With r2SCAN, we obtain for tetragonal La4SnSe3 in I4/mmm a magnetic moment per atom of 0.00 μB/atom. Calculations on orthorhombic BaPt in Cmcm with r2SCAN yield a bulk modulus K of 47 GPa. Calculations on KSmPdO3 in C2/m with HSE06 (remark: 4f moments left out) yield a magnetic moment per atom of 0.00 μB/atom. Calculations on BaMg2P2 in P-3m1 with Boltzmann equation in r2SCAN+rVV10 yield a relative coherence contribution to the lattice thermal conductivity at 300 K (BTE, r2SCAN) of 1.20 %, a ratio of maximum to minimum directional lattice thermal conductivity at 300 K from the Boltzmann transport equation with the r2SCAN functional of 1.32, a lowest principal lattice thermal conductivity at 300 K from the phonon Boltzmann equation with r2SCAN force constants of 5.65 W/mK, an average phonon linewidth-to-frequency ratio at 300 K from the Boltzmann transport equation with r2SCAN of 1.15 % and a κ_l,avg (300 K, phonon BTE, r2SCAN) of 6.85 W/mK. With HSE06+D3, we obtain for erbium gallium garnet (Er3Ga5O12) (remark: 4f moments left out) a magnetic moment per atom of 0.00 μB/atom. Calculations on TaNbO4 in C2/m with r2SCAN yield a volume per atom of 13.6 Å³/atom. Calculations on tetragonal SrMnF4 in I4_1/a with r2SCAN+U yield a ρ of 4.12 g/cm3 and an E_compound − E_competing phases of 30 meV per atom. With Boltzmann equation in r2SCAN, with Zn's mass set to 170, we obtain for ZnAlAsS in R3m (temperature: 300, mass of: Zn, mass: 170.0) an average lattice thermal conductivity at 300 K (BTE, r2SCAN) with the atomic mass of one element changed of 12.26 W/mK, a lattice thermal conductivity along the most conductive direction at 300 K (BTE, r2SCAN, atomic mass of one element changed) of 13.59 W/mK, a lowest directional κ_L at 300 K (r2SCAN, phonon BTE, mass of one element altered) of 9.61 W/mK, a κ_lat anisotropy ratio (max/min) at 300 K from the r2SCAN phonon BTE with mass substitution on a single element of 1.41, an orientationally averaged lattice thermal conductivity κ_l at 300 K with monoisotopic elements and mass substitution on one species (Peierls–Boltzmann equation, r2SCAN) of 13.17 W/mK and a mean fractional linewidth ⟨Γ/ω⟩ at T = 300 K from the phonon BTE (r2SCAN, one element assigned a different mass) of 1.00 %. Calculations on tetragonal MnPt7 in P4/mmm with r2SCAN, with independent particles yield an optical constant k of the film at 365 nm of 3.31 and a 365 nm refractive index (RI) of the film of 1.66. Calculations on orthorhombic Na2CuAs in Cmcm with r2SCAN yield an elastic shear modulus of 21 GPa and a Young's modulus of 53 GPa. Calculations on glaserite-type thallous molybdate with r2SCAN+rVV10 yield a ρ of 7.10 g/cm3, an E_compound − E_competing phases of 12 meV per atom and an atomization energy per atom of 4.83 eV atom⁻¹. Calculations on tetragonal NiTaO4 in I4_1md with r2SCAN with the gap of HSE06, with independent particles yield an optical constant k of the film at 193 nm of 1.47 and a 193 nm refractive index (RI) of the film of 2.33. Calculations on hexagonal BaPtBi in P-6m2 with PBEsol yield a volume per atom of 30.2 Å³/atom. Calculations on tetragonal Mn5GeB2 in I4/mcm with r2SCAN yield a spectral width of the hyperbolic region of 0.00 eV, a chroma C* of 5, a lightness L* of 78, an a* of 0.00, a yellowness (b*) of 5 and a lowest principal plasma energy of 2.42 eV. With HSE06 with spin-orbit coupling where it matters, over all directions, we obtain for monoclinic Sb2Cl7F3 in C2 an electron band mass of 0.80 m0. With r2SCAN, we obtain for α-LiSiON a volume per atom of 9.8 Å³/atom.